Formula & Symmetry & System & Method & Remark & Result \\
\hline
V_O + H near the interface of amorphous SiO2 on single-layer MoS2 & - & 1.8 Å into the amorphous SiO2 from interface 1 & r2SCAN+rVV10 & one site in one model; includes a wider rearrangement of the stack; the passivant doesn't stay bonded at the defect; not checked against measurements & H binding energy at fixed charge state q = +2 (free-atom reference, positive = bound) 0.79 eV \\
wurtzite ZnO & No. 186 & Cu–Na complex (Cu_Zn–Na_Zn), charge -1, spin 1/2, about Cs symmetry, nucleus: Zn with 4 O at 1.92 to 1.98 Å, 3.2 Å from the atom with the most spin, mean of 2 alike & DFT-HSE06 & - & ⁶⁷Zn quadrupolar coupling constant CQ -9.31 MHz; EFG asymmetry parameter η 0.34; local spin population from Voronoi analysis 0.001 electrons; atomic s spin population ρs (PAW sphere) -0.001 electrons; d-orbital spin population in the atom's PAW sphere 0.002 electrons \\
CH3CH2I adsorbed on Mo(110) precovered with 1.1 PhMe per nm² & - & 1.75 nm² cell & optB88-vdW//rev-vdW-DF2 & the same calculation in rev-vdW-DF2 missed its lab check on clean surfaces & adsorbate binding energy (negative = attractive) -1.33 eV \\
the gas-phase insertion CoCl2 + SiF2 → Co(SiClF2)Cl & - & - & ωB97X-D3(BJ) & a ground state's spin is unsure & 298 K reaction entropy at 1 bar -141.5 J/(mol K); change in zero-point energy on reaction 6.9 kJ/mol \\
gas-phase oxidative addition of HCl to the rhodium complex Rh(hfac)(CO), yielding RhH(hfac)Cl(CO) & - & hfac: hexafluoroacetylacetonate & r2SCAN-D4//ωB97X-D3(BJ) & the same calculation in ωB97M-V missed its lab check on transition metals' reaction enthalpies & ΔrH(298 K) -137.3 kJ/mol \\
bare hexagonal La2O3(0001) & - & O atom (in CHO2; bonded to C, and to La of the surface; accepting an H bond from O) of reacted HCOOH (split into CHO2 (on La) and H (on O)), coverage 0.83 per nm² & HSE06 ΔSCF on r2SCAN+rVV10 geometries & its lab check passed, but had no case like this; other products may be lower; a little less sure, as it converged slowly & BE(O 1s) relative to E_vac of the surface prior to adsorption (single-line experimental calibration) 536.39 eV \\
Ruddlesden-Popper-type Sr5Zr4O13 & - & stress-free, space group Cmc21, the ideal Ruddlesden-Popper cell's axes a ≤ b, single domain at 0 K and fixed strain & r2SCAN+rVV10 with PBEsol's Born charges and ε∞ & not checked against measurements & minimum principal static relative permittivity 23.2; median eigenvalue of the static permittivity tensor εs 29.1; largest principal static dielectric constant 35.0 \\
fcc Co & - & substitutional Sn dopant & DFT-PBEsol & the same calculation in RPBE missed its lab check & relaxation volume 8.0 Å^3; strain derivative of the formation energy under tensile biaxial strain in the (111) plane -174 meV/%; dE_f/dε (uniaxial stress ∥ [100], tensile ε > 0) -32 meV/% \\
Ge4Se3S & No. 2 & O-for-S substitution, an ordered alloy, with the pure elements as reservoirs & rev-vdW-DF2 with HSE06 band edges & not checked against measurements & E_form (EF at midgap) -1.14 eV; energetically most favorable charge state, Fermi level halfway between VBM and CBM 0.00 e \\
solid Mg(tmeda)(hfac)2 & - & molecular crystal, space group C2/c, 2 formula units per primitive cell & rev-vdW-DF2 & this method missed its lab check on differences between like compounds; this functional's sublimation energies depend on the pseudopotentials & enthalpy change on sublimation at 298 K 116.4 kJ/mol \\
melt-quenched amorphous InGaZnO4 (quench rate 270 K/ps) & - & H atom (of a hydroxyl; nearest O at 0.979 and 2.06 Å; its O has Zn at 1.94 Å (which has 4 O), Zn at 2.03 Å (4 O), In at 2.49 Å (4 O)) at interstitial H (charge -1; as a hydroxyl; nearest metals Zn at 2.3 Å, Zn at 2.4 Å, In at 3.0 Å, Ga at 3.0 Å and In at 3.0 Å) & LAK on r2SCAN geometries & such values missed their lab check, which had only other elements; a learned potential made the glass; metals trap two of the electrons, and in HSE06 such forms are almost never as stable as charge +1 & ²H quadrupole coupling constant C_Q 0.256 MHz; EFG asymmetry parameter η 0.02 \\
H_i in the interfacial region of Al2O3 on Ge(001) & - & 2.2 Å into the amorphous Al2O3 from interface 2, the lower (001) face of Ge against Al2O3, bonded to 1 O at charge +1, bonded to 1 O at charge -1 & HISS & one site in one model; shallow levels aren't counted; the H stays a proton, with its electrons on the stack's own atoms & charge state of lowest formation energy with EF at the germanium valence band edge 1 e; thermodynamically stable charge state for EF at the Ge CBM -1 e \\
HfZrO4 & Pc & vacancy of O next to a vacancy of Zr, on the O site with 2 Hf + 1 Zr neighbours at a mean 2.11 Å, net spin 1 μB at charge +1 and 0 μB at charge 0, in a metastable form at charge 0 & DFT-HSE06 & such values missed their lab check & lattice relaxation energy in charge state +1, starting from the relaxed structure of charge state 0 1.51 eV; Huang-Rhys parameter for charge state +1, from the relaxed geometry of charge state 0 38; energy of the effective phonon mode at charge +1, 1D configuration coordinate for the +1/0 transition 36 meV; lattice relaxation energy in charge state 0, starting from the relaxed structure of charge state +1 1.62 eV; Huang-Rhys parameter for charge state 0, from the relaxed geometry of charge state +1 38; energy of the effective phonon mode at charge 0, 1D configuration coordinate for the +1/0 transition 39 meV \\
a-Ga-Zn-O (cation ratio Ga:Zn = 1:5) & - & Zn atom (bonded to 5 O; 3.41 Å from the defect) at an O vacancy holding two H (charge +2; as one H on metal and a hydroxyl; the missing O was bonded to 1 Ga and 3 Zn; nearest metals Ga at 1.7 Å, Zn at 2.1 Å, Zn at 2.1 Å, Zn at 2.3 Å and Zn at 3.4 Å) & LAK on r2SCAN geometries & such values missed their lab check; a learned potential made the glass & ⁶⁷Zn quadrupole coupling constant (C_Q) -12.2 MHz \\
NbN & Fm-3m & in hydrostatic tension & DFT-r2SCAN & in r2SCAN the structure is unstable, or nearly so, even before it's strained & separation of the niobium–nitrogen neighbours most extended by the load under a mean linear strain of 10% 2.426 Å; separation of the niobium–nitrogen neighbours most extended by the load under a mean linear strain of 12% 2.470 Å; separation of the niobium–nitrogen neighbours most extended by the load under a mean linear strain of 14% 2.514 Å; separation of the niobium–nitrogen neighbours most extended by the load under a mean linear strain of 16% 2.558 Å; separation of the niobium–nitrogen neighbours most extended by the load under a mean linear strain of 18% 2.603 Å; separation of the niobium–nitrogen neighbours most extended by the load under a mean linear strain of 20% 2.647 Å \\
monoclinic HfO2 & P21/c & C on O's site next to Si on Hf's site, on the O site with 4 Hf neighbours at a mean 2.20 Å, net spin 1 μB at charge -1 and 0 μB at charge -2 & HISS & one charge is never the lowest (negative U); the host also self-traps holes; such barriers missed their lab check, and real ones can be far lower & Marcus barrier for hole capture in charge state -2 1.88 eV \\
3C-SiC & No. 216 & Mg-for-Si substitution, net spin 3 μB at charge +1 and 2 μB at charge 0 & DFT-r2SCAN & such values missed their lab check & emission FWHM at 0 K for electron capture in charge state +1 0.26 eV \\
gaseous SnF2 & - & - & ωB97X-D3(BJ) & - & dipole moment 3.76 D \\
pristine (110) facet of rutile-phase GeO2 & - & etch step HF(g) → F (on 1 Ge) + H (on 1 O) (HF splitting its H-F bond, starting over Ge and O), 1.07 nm² cell & HSE06-D3(BJ)//r2SCAN+rVV10 & sensitive to the slab's thickness & calculated Eg of the thin slab before reaction, surface states included 3.49 eV; E_HOMO − E_vac of the slab before reaction -9.17 eV; lowest unoccupied orbital energy of the initial slab on the absolute vacuum scale -5.68 eV; calculated gap between the highest occupied and lowest unoccupied levels of the thin slab with adsorbed products, including surface states 3.54 eV \\
zinc-blende ZnTe & - & Se-for-Te substitution & r2SCAN+rVV10 & - & Q_Bader(Se), q = 0 -0.83 e \\
bare W(110) & - & band of the C-C stretch of CH bonded to two C and W (mixed with the bend of CH bonded to two C and W; the higher in wavenumber of 2 such; 2 modes per cell) at the reacting site after the step RuCp2 → Ru(C5H5)* + C5H5*, 1.1 nm² cell & rev-vdW-DF2 & the product may have lower forms & average interatomic distance in the bonds that stretch 1.479 Å \\
cleavage of Si2Cl6* into SiCl2SiCl3* + Cl* on a CoSi2(111) slab terminated by Si and pre-covered by 0.7 iPr-dad per nm² & - & 1.49 nm² cell, iPr-dad: 1,4-diisopropyl-1,4-diazabutadiene & harmonic transition-state theory on RPBE//rev-vdW-DF2 & may be too fast, as any rise to the separated fragments isn't counted; the reactant is unbound in this method, so this means little & log10 of the forward rate coefficient in s⁻¹ at 200 °C -5.0; log10 of the forward rate coefficient in s⁻¹ at 300 °C -2.0; log10 of the forward rate coefficient in s⁻¹ at 400 °C 0.0 \\
elementary step SiHCl3* → SiHCl2* + Cl* on the F-precovered (5.1 per nm²) Si-terminated PtSi(011) surface, axes b < a < c & - & 1.58 nm² cell & RPBE//rev-vdW-DF2 & the surface itself rearranges; the layer rearranges into a higher form than its reference, and a lower one may exist & Ea,rev (from separately adsorbed products) 1.72 eV \\
the aqueous equilibrium [Pt(OH)4(H2O)2] + CH3N5 ⇌ [Pt(CH3N5)(OH)4(H2O)] + H2O & - & ligand, in any protonation state: 5-aminotetrazolate & ωB97M-V/SMD//B3LYP-D4 with 12 explicit outer waters plus a DLPNO-CCSD(T) correction found without them & not checked against measurements, and ωB97M-V/SMD's mean absolute error on binding constants is 2.5 log units & common logarithm of the reaction equilibrium constant at 25 °C 7.5 \\
Si(OH)3-NHSiH3 cluster model of silicon nitride at the third transition state of Si–N cleavage by HF2⁻(aq) & - & 2 further explicit waters, etchant at 1 mol/L, associative path; at this point: Si-N breaks & ωB97M-V/SMD//B3LYP-D4 & - & Wiberg index of the scissile Si–N bond to the leaving group 0.20; central Si atomic charge (IAO) 1.93 e; intrinsic atomic orbital (IAO) charge of the departing nitrogen -0.99 e \\
cell of 16 CaO formula units in the NaCl structure with 4 Ba substituting for Ca & - & one quasi-random cell, stress-free, space group P1, pseudocubic axes a ≤ b ≤ c, single domain at 0 K and fixed strain & DFT-PBEsol & not checked against measurements & ΔD/(ε0 ΔE) along a between E = ±1 MV/cm 27.2; change in a-axis polarization from 0 to 1 MV/cm for the field polarity with the smaller response 2.29 μC/cm2; stored energy density at 1 MV/cm along a (stiffer field polarity) 1.14 J/cm³; field-induced polarization along a at 1 MV/cm (softer sense) 2.35 μC/cm2; volumetric energy density on charging to 1 MV cm⁻¹ in the dielectrically softer sense along a 1.17 J/cm³ \\
a-In-Zn-O (cation ratio In:Zn = 2:1) & - & In atom (neighbours O at 2.08, 2.15, 2.19, 2.25 and 2.61 Å; H at 1.82 Å; nearest metal In at 3.04 Å; 1.82 Å from the defect) at interstitial H (charge -1; as H on metal; nearest metals In at 1.8 Å, In at 1.9 Å, Zn at 2.6 Å, In at 3.2 Å and Zn at 3.5 Å) & LAK ΔSCF on r2SCAN geometries & not checked against measurements; a learned potential made the glass; usually not the lowest form at this charge; without the cell's charged background, about 0.2 eV higher per unit of positive charge & ΔBE(In 3d) relative to the In mean in the defect-free film 0.06 eV \\
Rh at the coincidence interface between Cu(111) and bcc Ta(110) & - & one solute atom per 0.78 nm², matched at 14:10 surface cells, rotated by 10.2°, Ta strained by 3.1% and -2.7% & DFT-PBEsol & not checked against measurements; an idealized interface, with no sites tried inside the Ta & segregation energy at the most stable site, relative to a substitutional site in bulk Cu (negative = favorable segregation) -0.85 eV \\
a-Ga-Zn-O (cation ratio Ga:Zn = 2:1) & - & O atom (bonded to 3 Ga; 3.77 Å from the defect) at interstitial H (charge -1; as a hydroxyl; nearest metals Ga at 2.4 Å, Zn at 2.7 Å, Ga at 2.7 Å, Ga at 3.0 Å and Zn at 3.1 Å) & DFT-r2SCAN & such values missed their lab check; a learned potential made the glass; metals trap two of the electrons & ¹⁷O quadrupolar coupling constant C_Q 3.65 MHz; EFG asymmetry parameter η 0.67 \\
gas-phase conversion of SiHCl2OH to SiCl2(OH)2 via protonolysis by H2O with release of H2 & - & - & transition-state theory with Eckart tunneling on CCSD(T)//ωB97X-D3(BJ) & the same calculation in ωB97M-V missed its lab check on rates & log10 k at 100 °C (high-pressure limit, k in cm³ molecule⁻¹ s⁻¹) -33.5; log10 k at 200 °C (high-pressure limit, k in cm³ molecule⁻¹ s⁻¹) -29.5; log10 k at 300 °C (high-pressure limit, k in cm³ molecule⁻¹ s⁻¹) -26.8; log10 k at 400 °C (high-pressure limit, k in cm³ molecule⁻¹ s⁻¹) -24.9 \\
polar Pca2₁ Hf0.25Zr0.75O2 containing Ca on 6.25% of cation sites together with compensating O-site vacancies on 3.12% of O sites & - & stress-free, one quasi-random Zr23Hf7Ca2O62 cell & r2SCAN+rVV10 & - & volume/cation 34.05 Å^3; mean polar off-site displacement of the anion sublattice from fluorite 0.264 Å \\
clean Au(111) & - & reaction WCl5 → WCl4* + Cl* (dissociative adsorption), 1.16 nm² cell & rev-vdW-DF2//r2SCAN+rVV10 & not checked against measurements & binding energy before reaction (negative if bound) -0.80 eV; energy change on going from the separated reactants to the product -0.52 eV; reaction energy relative to the separated reactants, product at the best site found -0.53 eV \\